The point defect Zr_{Sc} (site 1 of 2) in Sc₂MgGeO₆ in No. 146 (1/14 substitution) was studied in PBEsol, where its energy of substitution equals 2.12 eV. AgNiMg₂ in No. 123 was studied in optB88-vdW, where its density of states within about 0.4 eV of the Fermi energy equals 0.410 states/eV per atom.